First-principles data

We ran r2SCAN+rVV10 on tetragonal SnBi (space group P4/nmm, #129) and found that its mean Bader charge (Sn) is 0.16 e and its mean Bader charge (Bi) is -0.16 e. When tetragonal Zr4InGe (space group P4/mcc, #124) is calculated with r²SCAN, the mean Bader charge (Zr) is 0.76 e, the mean Bader charge (In) is -1.37 e and the mean Bader charge (Ge) is -1.68 e. When rhombohedral Pd3Te8 (space group R-3, #148) is calculated with r2SCAN+rVV10, the mean Bader charge (Pd) is -0.16 e and the mean Bader charge (Te) is 0.06 e. When LaNiGe (space group I41md) is calculated with r²SCAN, the mean Bader charge (La) is 1.51 e, the mean Bader charge (Ni) is -0.60 e and the mean Bader charge (Ge) is -0.91 e. We ran r2SCAN+rVV10 on CsKBeBr4 (space group P21/m) and found that its mean Bader charge (Cs) is 0.86 e, its mean Bader charge (K) is 0.85 e, its mean Bader charge (Be) is 1.69 e and its mean Bader charge (Br) is -0.85 e. We ran r2SCAN+U on NiTaO4 (space group I41md) and found that its mean Bader charge (Ni) is 1.51 e, its mean Bader charge (Ta) is 3.05 e and its mean Bader charge (O) is -1.14 e. We ran r²SCAN on tetragonal CeIr2B2C (space group I4/mmm, #139) and found that its mean Bader charge (Ce) is 1.77 e, its mean Bader charge (Ir) is -0.62 e, its mean Bader charge (B) is 0.85 e and its mean Bader charge (C) is -2.23 e. When rhombohedral HfZr3C3N (space group R3m, #160) is calculated with r²SCAN, the mean Bader charge (Hf) is 2.04 e, the mean Bader charge (Zr) is 2.04 e, the mean Bader charge (C) is -2.09 e and the mean Bader charge (N) is -1.88 e. We ran r²SCAN on orthorhombic Mg2IrZn (space group Cmcm, #63) and found that its mean Bader charge (Mg) is 1.56 e, its mean Bader charge (Ir) is -2.93 e and its mean Bader charge (Zn) is -0.19 e. When rhombohedral SrAu9Sn2 (space group R-3m, #166) is calculated with r²SCAN, the mean Bader charge (Sr) is 1.53 e, the mean Bader charge (Au) is -0.28 e and the mean Bader charge (Sn) is 0.49 e. When tetragonal CaSc2Au3 (space group P4/mmm, #123) is calculated with r²SCAN, the mean Bader charge (Ca) is 1.38 e, the mean Bader charge (Sc) is 1.66 e and the mean Bader charge (Au) is -1.57 e. When monoclinic V3OF11 (space group Pc, #7) is calculated with r2SCAN+U+rVV10, the mean Bader charge (V) is 2.46 e, the mean Bader charge (O) is -0.79 e and the mean Bader charge (F) is -0.60 e. We ran r2SCAN+rVV10 on triclinic C12H8Cl5NO (space group P-1, #2) and found that its mean Bader charge (C) is 0.20 e, its mean Bader charge (H) is 0.14 e, its mean Bader charge (O) is -1.24 e, its mean Bader charge (N) is -1.34 e and its mean Bader charge (Cl) is -0.20 e. We ran r²SCAN on In3Sb5O12 (space group I-43m) and found that its mean Bader charge (In) is 2.02 e, its mean Bader charge (Sb) is 1.91 e and its mean Bader charge (O) is -1.30 e. When monoclinic C10H12F6O6 (space group P2_1, #4) is calculated with r2SCAN+rVV10, the mean Bader charge (C) is 0.92 e, the mean Bader charge (H) is 0.17 e, the mean Bader charge (O) is -1.19 e and the mean Bader charge (F) is -0.68 e. When Ca3Zn3Al2 (space group Pnma) is calculated with r²SCAN, the mean Bader charge (Ca) is 1.34 e, the mean Bader charge (Zn) is -1.46 e and the mean Bader charge (Al) is 0.19 e. We ran r2SCAN+rVV10 on Cs3Ca2MgCl9 (space group P-3m1) and found that its mean Bader charge (Cs) is 0.88 e, its mean Bader charge (Ca) is 1.59 e, its mean Bader charge (Mg) is 1.75 e and its mean Bader charge (Cl) is -0.84 e. When tetragonal BaMnIrP2 (space group I-4m2, #119) is calculated with r²SCAN, the mean Bader charge (Ba) is 1.33 e, the mean Bader charge (Mn) is 0.82 e, the mean Bader charge (Ir) is -0.58 e and the mean Bader charge (P) is -0.78 e. When hexagonal Ca6MnN5 (space group P6_3/mcm, #193) is calculated with r²SCAN, the mean Bader charge (Ca) is 1.42 e, the mean Bader charge (Mn) is 0.78 e and the mean Bader charge (N) is -1.86 e. When monoclinic Hf3Zr2Sb2 (space group C2/m, #12) is calculated with r²SCAN, the mean Bader charge (Hf) is 0.54 e, the mean Bader charge (Zr) is 0.87 e and the mean Bader charge (Sb) is -1.67 e. When monoclinic Ni4Ag2Si7 (space group C2/m, #12) is calculated with r²SCAN, the mean Bader charge (Ni) is -0.85 e, the mean Bader charge (Ag) is -0.05 e and the mean Bader charge (Si) is 0.50 e. We ran r²SCAN on Fe2CoPt (space group P4/mmm) and found that its mean Bader charge (Fe) is 0.52 e, its mean Bader charge (Co) is -0.23 e and its mean Bader charge (Pt) is -0.81 e. When orthorhombic Sc11Pt4Au9 (space group Cmmm, #65) is calculated with r²SCAN, the mean Bader charge (Sc) is 1.66 e, the mean Bader charge (Pt) is -1.52 e and the mean Bader charge (Au) is -1.35 e. When rhombohedral TiTa4S10 (space group R3m, #160) is calculated with r2SCAN+rVV10, the mean Bader charge (Ti) is 1.78 e, the mean Bader charge (Ta) is 1.87 e and the mean Bader charge (S) is -0.92 e.